When Zn₅CdSiO₈ in Immm is calculated with HSE, the threshold energy for strong absorption (10 per micrometer) is 4.763 eV, the reflectance at 589 nm is 9.762 %, the refractive index at 589 nm is 1.909, the optical constant k at λ = 589 nm is 0.000, the refractive index at 193 nm is 2.204 and the optical constant k at λ = 193 nm is 0.448.
When La2PbI2 in R-3m (+1% biaxial strain in the (001) plane) is calculated with GW (G0W0 from r2SCAN), the threshold energy for strong absorption (10 per micrometer) is 1.057 eV, the reflectance at 589 nm is 27.16 %, the refractive index at 589 nm is 2.517, the optical constant k at λ = 589 nm is 1.206, the refractive index at 193 nm is 1.641 and the optical constant k at λ = 193 nm is 1.669.
When Hg3MgS2Se2 in Cmm2 is calculated with r²SCAN, the threshold energy for strong absorption (10 per micrometer) is 2.125 eV, the reflectance at 589 nm is 26.43 %, the refractive index at 589 nm is 3.040, the refractive index at 193 nm is 2.117 and the optical constant k at λ = 193 nm is 1.377.
When KBaP in F-43m is calculated with WC, the threshold energy for strong absorption (10 per micrometer) is 1.982 eV, the reflectance at 589 nm is 31.52 %, the refractive index at 589 nm is 3.440, the optical constant k at λ = 589 nm is 0.616, the refractive index at 193 nm is 1.194 and the optical constant k at λ = 193 nm is 1.553.
We ran GGA-PBEsol on Hf₂ZrSiO₈ in P4̄2m and found that its threshold energy for strong absorption (10 per micrometer) is 5.210 eV, its reflectance at 589 nm is 15.27 %, its refractive index at 589 nm is 2.283, its optical constant k at λ = 589 nm is 0.000 and its refractive index at 193 nm is 2.739.
When ZnSeO₄ in I4₁/a is calculated with rev-vdW-DF2, the threshold energy for strong absorption (10 per micrometer) is 3.499 eV, the reflectance at 589 nm is 13.87 %, the refractive index at 589 nm is 2.187, the optical constant k at λ = 589 nm is 0.000, the refractive index at 193 nm is 2.123 and the optical constant k at λ = 193 nm is 0.537.
We ran MS1 on Ca₅B₃O₉F in Cm and found that its threshold energy for strong absorption (10 per micrometer) is 6.913 eV, its reflectance at 589 nm is 6.511 %, its refractive index at 589 nm is 1.685, its optical constant k at λ = 589 nm is 0.000, its refractive index at 193 nm is 2.057 and its optical constant k at λ = 193 nm is 0.083.
We ran GGA-PBEsol on ordered Ga₀.₅Al₀.₅P₀.₆₂₅As₀.₃₇₅ in Pmm2 (under 2 GPa) and found that its threshold energy for strong absorption (10 per micrometer) is 2.602 eV, its reflectance at 589 nm is 33.81 %, its refractive index at 589 nm is 3.777, its optical constant k at λ = 589 nm is 0.093, its refractive index at 193 nm is 1.250 and its optical constant k at λ = 193 nm is 2.850.
When Ruddlesden-Popper Ba₂ZrO₄ (ε_[001] = +1%, uniaxial) is calculated with r²SCAN, the threshold energy for strong absorption (10 per micrometer) is 4.651 eV, the reflectance at 589 nm is 12.72 %, the refractive index at 589 nm is 2.109, the optical constant k at λ = 589 nm is 0.000, the refractive index at 193 nm is 2.317 and the optical constant k at λ = 193 nm is 1.036.
When Rn in Fm3̄m is calculated with HLE16, the threshold energy for strong absorption (10 per micrometer) is 7.943 eV, the reflectance at 589 nm is 3.113 %, the refractive index at 589 nm is 1.429, the optical constant k at λ = 589 nm is 0.000, the refractive index at 193 nm is 1.601 and the optical constant k at λ = 193 nm is 0.000.
We ran r²SCAN on ordered Mg₀.₂₅Cd₀.₇₅Se₀.₂₅Te₀.₇₅ in P3m1 ((0001) in-plane biaxial strain of -3.6%) and found that its threshold energy for strong absorption (10 per micrometer) is 2.895 eV, its reflectance at 589 nm is 23.06 %, its refractive index at 589 nm is 2.840, its optical constant k at λ = 589 nm is 0.138, its refractive index at 193 nm is 1.848 and its optical constant k at λ = 193 nm is 2.131.
When KGaC2O6 in R-3 is calculated with MN15, the threshold energy for strong absorption (10 per micrometer) is 9.216 eV, the reflectance at 589 nm is 4.413 %, the refractive index at 589 nm is 1.532, the optical constant k at λ = 589 nm is 0.000, the refractive index at 193 nm is 1.625 and the optical constant k at λ = 193 nm is 0.000.
Experimentally, WSe2 (P63/mmc) has a refractive index of 4.5. We ran r2SCAN+rVV10 on 2H-WSe₂ and found that its threshold energy for strong absorption (10 per micrometer) is 1.827 eV, its reflectance at 589 nm is 38.44 %, its refractive index at 589 nm is 4.207, its optical constant k at λ = 589 nm is 0.475, its refractive index at 193 nm is 1.811 and its optical constant k at λ = 193 nm is 2.391.
We ran r²SCAN on cubic double perovskite Sr₂AlTaO₆ and found that its threshold energy for strong absorption (10 per micrometer) is 4.863 eV, its reflectance at 589 nm is 12.64 %, its refractive index at 589 nm is 2.103, its optical constant k at λ = 589 nm is 0.000 and its refractive index at 193 nm is 1.638.
When LaBi₂O₄Cl in P4/mmm is calculated with GGA-PBEsol, the threshold energy for strong absorption (10 per micrometer) is 3.440 eV, the reflectance at 589 nm is 20.83 %, the refractive index at 589 nm is 2.677, the optical constant k at λ = 589 nm is 0.080, the refractive index at 193 nm is 1.796 and the optical constant k at λ = 193 nm is 1.988.
When CaBF₅ in Pmn2₁ is calculated with HSE, the threshold energy for strong absorption (10 per micrometer) is 10.57 eV, the reflectance at 589 nm is 2.905 %, the refractive index at 589 nm is 1.411, the optical constant k at λ = 589 nm is 0.000, the refractive index at 193 nm is 1.468 and the optical constant k at λ = 193 nm is 0.000.
We ran r²SCAN on chalcopyrite MgSiP₂ (ε_[100] = +1%, uniaxial) and found that its threshold energy for strong absorption (10 per micrometer) is 3.090 eV, its reflectance at 589 nm is 27.23 %, its refractive index at 589 nm is 3.183, its optical constant k at λ = 589 nm is 0.002, its refractive index at 193 nm is 1.819 and its optical constant k at λ = 193 nm is 2.508.
We ran DD-PBE0 on CaTiAs₂O₈ in C2/m and found that its threshold energy for strong absorption (10 per micrometer) is 5.794 eV, its reflectance at 589 nm is 8.542 %, its refractive index at 589 nm is 1.826, its optical constant k at λ = 589 nm is 0.000, its refractive index at 193 nm is 2.280 and its optical constant k at λ = 193 nm is 0.770.
When YInCO in P63mc is calculated with r²SCAN, the threshold energy for strong absorption (10 per micrometer) is 3.089 eV, the reflectance at 589 nm is 25.44 %, the refractive index at 589 nm is 3.031, the optical constant k at λ = 589 nm is 0.102, the refractive index at 193 nm is 2.350 and the optical constant k at λ = 193 nm is 1.642.
In the lab, unstrained Se (trigonal, P3121) shows a refractive index of 3 (single crystal, at 589 nm, in the basal plane). When trigonal Se ([112̄0], [0001] shear strain component = +3%) is calculated with rev-vdW-DF2 (remark: doubtful: it relaxed to a cell whose proportions differ from the given one's by over 8%), the threshold energy for strong absorption (10 per micrometer) is 1.089 eV, the reflectance at 589 nm is 56.60 %, the refractive index at 589 nm is 5.955, the optical constant k at λ = 589 nm is 2.552, the refractive index at 193 nm is 1.368 and the optical constant k at λ = 193 nm is 1.264.
Experimentally, N2 (solid) at ambient pressure has a refractive index of 1.22 (4 K). We ran HSE06+D3 on N in P63/mmc (at 1 GPa) and found that its threshold energy for strong absorption (10 per micrometer) is 9.920 eV, its reflectance at 589 nm is 2.638 %, its refractive index at 589 nm is 1.388, its optical constant k at λ = 589 nm is 0.000, its refractive index at 193 nm is 1.470 and its optical constant k at λ = 193 nm is 0.000.
As measured, MoS2 (hexagonal, P63/mmc) at ambient pressure has a refractive index of 4.7 (at 589 nm, single value for anisotropic crystal). When MoS₂ (molybdenum sulfide) in P6̄m2 (under 2 GPa) is calculated with evGW0@PBEsol, the threshold energy for strong absorption (10 per micrometer) is 2.445 eV, the reflectance at 589 nm is 36.21 %, the refractive index at 589 nm is 4.022, the optical constant k at λ = 589 nm is 0.006, the refractive index at 193 nm is 2.475 and the optical constant k at λ = 193 nm is 2.754.
When Li₂Ge₂Se₃ in C2/m is calculated with r²SCAN, the threshold energy for strong absorption (10 per micrometer) is 1.660 eV, the reflectance at 589 nm is 43.15 %, the refractive index at 589 nm is 4.451, the optical constant k at λ = 589 nm is 1.266, the refractive index at 193 nm is 1.488 and the optical constant k at λ = 193 nm is 1.756.
We ran r2SCAN+rVV10 on CdPbMg2O4 in Pmm2 and found that its threshold energy for strong absorption (10 per micrometer) is 2.651 eV, its reflectance at 589 nm is 16.25 %, its refractive index at 589 nm is 2.351, its optical constant k at λ = 589 nm is 0.014, its refractive index at 193 nm is 1.811 and its optical constant k at λ = 193 nm is 1.067.
When NiWO₄ (nickel tungsten oxide) in P2/c ((010) in-plane biaxial strain of +2%) is calculated with GGA-PBEsol, the threshold energy for strong absorption (10 per micrometer) is 2.290 eV, the reflectance at 589 nm is 29.12 %, the refractive index at 589 nm is 3.313, the optical constant k at λ = 589 nm is 0.309, the refractive index at 193 nm is 1.735 and the optical constant k at λ = 193 nm is 1.149.
We ran Hartree-Fock on BaLu₂PdO₅ (barium lutetium palladium oxide) in P4/mbm (at the lattice parameters of BaLa₂PdO₅) and found that its threshold energy for strong absorption (10 per micrometer) is 13.72 eV, its reflectance at 589 nm is 5.929 %, its refractive index at 589 nm is 1.644, its optical constant k at λ = 589 nm is 0.000, its refractive index at 193 nm is 1.697 and its optical constant k at λ = 193 nm is 0.000.
When Ga8P4As3Sb in P3m1 is calculated with HSE, the threshold energy for strong absorption (10 per micrometer) is 2.853 eV, the reflectance at 589 nm is 31.51 %, the refractive index at 589 nm is 3.557, the optical constant k at λ = 589 nm is 0.088, the refractive index at 193 nm is 1.708 and the optical constant k at λ = 193 nm is 3.014.
We ran SOGGA on PbGaF₅ (lead gallium fluoride) in C2/c and found that its threshold energy for strong absorption (10 per micrometer) is 5.144 eV, its reflectance at 589 nm is 6.580 %, its refractive index at 589 nm is 1.690, its optical constant k at λ = 589 nm is 0.000, its refractive index at 193 nm is 2.038 and its optical constant k at λ = 193 nm is 0.460.
We ran sX-LDA on Fr2NaLiSe2 in P-4m2 (+3% uniaxial strain along [100]) and found that its threshold energy for strong absorption (10 per micrometer) is 3.370 eV, its reflectance at 589 nm is 15.52 %, its refractive index at 589 nm is 2.300, its optical constant k at λ = 589 nm is 0.001, its refractive index at 193 nm is 1.538 and its optical constant k at λ = 193 nm is 1.315.
We ran MS0 on Ag2HgSnS3Se in Cm (remark: doubtful: so small a gap may close between the k-points) and found that its threshold energy for strong absorption (10 per micrometer) is 1.595 eV, its reflectance at 589 nm is 24.84 %, its refractive index at 589 nm is 2.741, its optical constant k at λ = 589 nm is 0.770, its refractive index at 193 nm is 2.164 and its optical constant k at λ = 193 nm is 1.575.
When YbFCl in P4/nmm (under 3 GPa) is calculated with r²SCAN, the threshold energy for strong absorption (10 per micrometer) is 7.990 eV, the reflectance at 589 nm is 8.365 %, the refractive index at 589 nm is 1.814, the optical constant k at λ = 589 nm is 0.000, the refractive index at 193 nm is 2.082 and the optical constant k at λ = 193 nm is 0.000.
We ran GGA-PBEsol on CaTiP₂O₈ in C2/m ((100) in-plane biaxial strain of +3.6%) and found that its threshold energy for strong absorption (10 per micrometer) is 3.049 eV, its reflectance at 589 nm is 13.34 %, its refractive index at 589 nm is 2.151, its optical constant k at λ = 589 nm is 0.000, its refractive index at 193 nm is 1.878 and its optical constant k at λ = 193 nm is 0.485.